Simulation summary

- TiAu3(100) surface in I4/mmm, tetragonal, d_slab = 4.3 Å: DFT-PBEsol total magnetic moment per atom 0.17 μ_B/atom
- 3R-NbS2, freestanding sheet, 1 ML: PBE+D3(BJ) cleavage energy Ecl 0.55 J/m²